Q: What does DFT-PBEsol give for the (100) surface of Hf2PbSi (space group Pmn21) (5.9 Å film)?
A: The WF is 4.30 eV.